When Cd2GeSiN4 (space group I-4) (on the lattice of Zn2GeSiN4) is calculated with evGW0@r2SCAN, the calculated band-gap energy is 3.4 eV.
We ran LDA on HfTiSe2Te2 (space group P2/m) (+2% uniaxial strain along [010]) and found that its calculated band-gap energy is 0.0 eV.
When trigonal CNb₄PSb₂ (space group P3̄m1, #164) (on the lattice of Zr4CSb2P) is calculated with r2SCAN, the calculated band-gap energy is 0.0 eV.
When hexagonal Ir₃Ru₃W₂ (space group P6̄m2, #187) is calculated with HSE06, the calculated band-gap energy is 0.0 eV.
When L10 InMg is calculated with HSE06, the calculated band-gap energy is 0.0 eV.
When monoclinic Al₃As₄GaIn₂P₂ (space group Cm, #8) (at 1 GPa) is calculated with N12, the calculated band-gap energy is 0.8 eV.
We ran HSE06 on orthorhombic Al₂Ga₃P₃Sb₂ (space group Imm2, #44) (-1% biaxial strain in the (001) plane) and found that its calculated band-gap energy is 0.9 eV.
When cubic F₃H₅Sr₄ (space group P4̄3m, #215) is calculated with EV93, the calculated band-gap energy is 4.1 eV.
When orthorhombic Cd₂Hg₂MgS₅ (space group Imm2, #44) is calculated with PBEsol, the calculated band-gap energy is 0.6 eV.
We ran r2SCANh on rhombohedral AsClSr₂ (space group R3̄m, #166) (+3% biaxial strain in the (0001) plane) and found that its calculated band-gap energy is 2.2 eV.
When rhombohedral NaSe₂Tl (space group R3̄m, #166) (on the lattice of NaTlS2) is calculated with HSE06, the calculated band-gap energy is 0.6 eV.
We ran HSE06 on trigonal MgS₂Zn (space group P3m1, #156) and found that its calculated band-gap energy is 3.7 eV.